compound; symmetry; system; theory; remark; specific surface energy [J m-2]
Hg2La (0001); P6/mmm; -; DFT (r2SCAN); -; 0.9
AlMg (101); P4/mmm; -; DFT (r2SCAN); -; 0.7
CaCu5-type Co5Y (11-20); -; -; DFT (r2SCAN); -; 1.9
Ba3Lu2O6 (100); I4/mmm; -; DFT (PBEsol); -; 0.8
double perovskite Ba2CaIrO6 (100); -; -; DFT (r2SCAN); may be polar; 1.1
Y2Se3 (diyttrium triselenide); Fddd; (103) surface; r2SCAN+rVV10; -; 0.6
AlFeO6Te (0001); P-31c; -; r2SCAN+U; may be polar; 2.7
Au3BiSr2 (111); Fmmm; -; DFT (r2SCAN); -; 0.5
CdIn4P4Se (101); I-4; -; r2SCAN+rVV10; may be polar; 0.9
Ge6TiW2 (130); C222; -; DFT (r2SCAN); -; 1.3
N3Ti4Zn (170); Cmcm; -; DFT (r2SCAN); -; 1.8
AgAl2CuS4 (101); I-4; -; DFT (r2SCAN); -; 0.5